Computed values

We ran BEEF-vdW on C3 Ta2 Ti1 (space group P4/nmm, #129) and found that its computed energy band gap is 0.00 eV.